DFT results

fcc Cu symmetric tilt Σ5 (210)/[001] GB with Sc solute, solute at the most compressed Cu site of the GB, 1 atom per 0.86 nm²; r²SCAN (remark: this method missed its lab check); solute binding energy relative to a substitutional site in bulk Cu, negative if bound 0.05 eV